Simulation summary

DD-PBE0 on HSE06 geometries run on c-diindium trioxide, N_{O}–Si_{In} pair, charge +1, spin 1/2, on the In site with 6 O at a mean 2.19 Å, about C1 symmetry, nucleus: In with 1 N at 2.12 Å and 4 O at 2.17 to 2.22 Å, 2.12 Å from the atom with the most spin (remark: this charge is never the stable one) finished: atomic spin population (Voronoi partitioning) = -0.005 electrons
transition-state theory on optB88-vdW//r²SCAN+rVV10 run on bare Mo(110), reaction [C4H9S]* + Mo(MeCp)(CO)2(NO) → [C4H9S]Mo(MeCp)(CO)(NO)* + CO (Mo(MeCp)(CO)2(NO) = dicarbonyl(methylcyclopentadienyl)(nitrosyl)molybdenum) at a full inhibitor layer of butanethiol (bound by BuSH → C4H9S* + ½ H2; 5.9 per nm²), 1.54 nm² cell, gas at 10 Pa (remark: not checked against measurements; from a constrained structure, not a true saddle; the final products' energy is unknown; with estimated vibrations) finished: log₁₀ of the net reaction rate per surface site (s⁻¹) at 150 °C, side reactions ignored = -62.9, log₁₀ of the net reaction rate per surface site (s⁻¹) at 250 °C, side reactions ignored = -51.7, log₁₀ of the net reaction rate per surface site (s⁻¹) at 350 °C, side reactions ignored = -44.1
r²SCAN-D4//ωB97X-D3(BJ) run on the gas-phase protolysis AlF3 + CH3OH → Al(CH3O)F2 + HF finished: enthalpy of reaction at 298 K = 42.7 kJ/mol
r2SCAN meta-GGA run on a-InGaZnO4, Zn atom (with a share of the trapped electrons; neighbours O at 2.03, 2.04, 2.09 and 2.26 Å; nearest metal In at 2.64 Å; 1.91 Å from the defect) at an O vacancy (charge 0; the missing O was bonded to 1 In, 1 Ga and 2 Zn; nearest metals In at 1.7 Å, Zn at 1.9 Å, Zn at 2.1 Å, Ga at 2.6 Å and In at 3.3 Å) (remark: such values missed their lab check; a learned potential made the glass) finished: zinc-67 quadrupolar coupling C_Q = -12.8 MHz, electric-field-gradient (EFG) asymmetry η = 0.74
r²SCAN+rVV10 run on low-cristobalite SiO2(101) with 4.9 single silanol groups per square nanometre, reaction O-Zr(C5H5)(NMe2)2* + H2O → O-Zr(C5H5)(NMe2)(OH)* + HNMe2 (co-reactant's ligand exchange; following O-H* + ZrCp(NMe2)3 → O-Zr(C5H5)(NMe2)2* + HNMe2; the grafted Zr is bonded to one O of the surface), 1.63 nm² cell (remark: this method missed its lab check on barriers; a barrierless path may exist) finished: activation barrier relative to the adsorbed state = 0.22 eV, energy of the transition state above the separated reactants = -0.50 eV, activation energy of the reverse reaction starting from the adsorbed products = 0.52 eV, overall activation energy, largest rise from any state to a later one, with desorption included = 0.41 eV
r²SCAN+rVV10 run on amorphous Si2N2O with surface concentrations [NH2] = 1.7 nm⁻², [OH] = 3.4 nm⁻² and [NH] = 3.4 nm⁻², etch step (*NH)2(*O)SiF + HF(g) → (*NH)2SiF2 + *OH (HF breaking the Si-O back bond), at the Si that starts bonded to F at 1.59, O at 1.64, N at 1.69 and N at 1.71 Å, whose 1.64 Å bond breaks, 1.18 nm² cell (remark: one patch of a glass that a learned potential made; one site of one small amorphous model; the surface is metastable, as it has a lower form) finished: net charge on the reacting Si atom at the transition state from Hirshfeld population analysis = 0.53 e, net charge on the reacting F atom at the transition state from Hirshfeld population analysis = -0.22 e, net charge on the reacting H atom at the transition state from Hirshfeld population analysis = 0.13 e
DD-PBE0 on HSE06 geometries run on diamond cubic Si (space group Fd-3m), Sn on Si's site next to interstitial N, charge 0, spin 1/2, about Cs symmetry, nucleus: Si with 3 Si at 2.34 to 2.37 Å and 1 Sn at 2.64 Å, 5.77 Å from the atom with the most spin (remark: sensitive to the k-mesh) finished: atomic spin population (Voronoi partitioning) = 0.075 electrons
transition-state theory on optB88-vdW//r²SCAN+rVV10 run on bare W(110) surface, reaction Hf(OiPr)4 → Hf(OiPr)3* + OiPr* (Hf(OiPr)4 = tetraisopropoxohafnium) at a full inhibitor layer of (dimethylamino)trimethylsilane (bound by SiMe3(NMe2) → SiC5H14N* + ½ H2; 2.0 per nm²), 1.48 nm² cell, gas at 10 Pa (remark: not checked against measurements; a product has no bond to the surface, and might desorb; the inhibitors move aside, over an unknown barrier; the product can fall back, so it assumes a further step that takes 1 s; with estimated vibrations) finished: log₁₀ of the net reaction rate per surface site (s⁻¹) at 150 °C, side reactions ignored = -28.7, log₁₀ of the net reaction rate per surface site (s⁻¹) at 250 °C, side reactions ignored = -26.3, log₁₀ of the net reaction rate per surface site (s⁻¹) at 350 °C, side reactions ignored = -25.1
ωB97M-V/SMD//B3LYP-D4 run on Si-Cl bond scission by NH3 in the halogen-etched Si model cluster Si(SiH3)3-Cl in water, 3 further explicit waters, etchant at 1 mol/L, associative path (remark: this method missed its lab check; the change with temperature is unreliable; rough, as its top isn't a saddle) finished: overall free-energy barrier ΔG‡ (80 °C, largest climb from the reactants or any earlier minimum) = 57.3 kJ/mol, decadic logarithm of the Eyring–Polanyi rate per bond in s⁻¹ at 80 °C with etchant at 1 mol dm⁻³ = 4.4
DLPNO-CCSD(T)/CBS//B3LYP-D4 plus ωB97M-V/SMD solvation with no outer waters run on the aqueous equilibrium [Cu(H2O)4]⁺ + CH4N2O ⇌ [Cu(CH4N2O)(H2O)2]⁺ + 2 H2O, ligand, in any protonation state: urea (remark: the same calculation in ωB97M-V/SMD missed its lab check; the method's mean absolute error on like measurements is 9.5 log units) finished: log10 of the association constant at 25 °C = 3.2
r2SCAN meta-GGA run on O vacancy with 2 F added, near the interface between amorphous SiO2 and the amorphous InGaZnO4 beneath it (model 2), 2.3 Å into the amorphous InGaZnO4 from interface 1 (remark: one site in one model; the defect moves or rebonds away from this site; an unsure charge correction; a lower structure may be missing; not checked against measurements) finished: passivation reaction energy referenced to F2 molecules, with the Fermi level at mid-gap of amorphous InGaZnO4 (negative = exothermic) = -5.56 eV, energy of the passivation reaction with 2 HF that releases H2 (negative = exothermic), EF at midgap of amorphous InGaZnO4 = 0.08 eV
HSE06 hybrid DFT run on beta-trisilicon tetranitride (space group P63/m), Br_{N} center, on the 2c site with 3 Si neighbours at a mean 1.73 Å finished: d_min(Br–Si), q = +2 = 2.30 Å, bromine displacement from the lattice site in the +2 charge state = 0.01 Å, d_min(Br–Si), q = +1 = 2.23 Å, bromine displacement from the lattice site in the +1 charge state = 0.18 Å, d_min(Br–Si), q = 0 = 2.22 Å, bromine displacement from the lattice site in the 0 charge state = 0.23 Å